Calculated properties

Task: estimate the r2SCAN meta-GGA result for ZrAl2Ge (space group I-4m2).
Answer: magnetic moment 0.0 μB per atom

Task: estimate the r2SCAN meta-GGA result for Hf<sub>3</sub>Ru<sub>3</sub>GeAs<sub>2</sub> (space group P-62m, #189).
Answer: magnetic moment 0.0 μB per atom

Q: What does r2SCAN meta-GGA give for AcNbO<sub>4</sub> (space group I4<sub>1</sub>/a, #88)?
A: The magnetic moment is 0.0 μB per atom.

Q: What does vdW-DF-cx give for SbTeSe2 (space group P1)?
A: The magnetic moment is 0.0 μB per atom.

Task: estimate the r2SCAN meta-GGA result for orthopyroxene magnesium metagermanate.
Answer: magnetic moment 0.0 μB per atom

Task: estimate the r2SCAN meta-GGA result for Zn<sub>4</sub>CoSn<sub>3</sub>P<sub>16</sub>O<sub>48</sub> (space group P1, #1) (remark: the magnetic order is undecided).
Answer: magnetic moment 0.0 μB per atom

Task: estimate the r²SCAN+rVV10 result for Y<sub>4</sub>PtS<sub>2</sub> (space group R-3m, #166) (remark: the magnetic order is undecided).
Answer: magnetic moment 0.0 μB per atom

Task: estimate the r2SCAN meta-GGA result for Tl<sub>2</sub>Nb<sub>3</sub>Se<sub>6</sub> (space group P-62m, #189).
Answer: magnetic moment 0.0 μB per atom

Q: What does r²SCAN+U give for TiV<sub>2</sub>O<sub>7</sub> (space group Pa-3, #205)?
A: The magnetic moment is 0.0 μB per atom.

Q: What does HSE06 hybrid DFT give for barium zirconium borate (BaZr(BO<sub>3</sub>)<sub>2</sub>) (space group R-3c, #167)?
A: The magnetic moment is 0.0 μB per atom.

Q: What does r2SCAN meta-GGA give for Tb2CuAl (space group P4/mmm) (remark: 4f moments left out)?
A: The magnetic moment is 0.0 μB per atom.

Task: estimate the r2SCAN meta-GGA result for Zr<sub>2</sub>CoCuSn<sub>2</sub> (space group I-42d, #122).
Answer: magnetic moment 0.0 μB per atom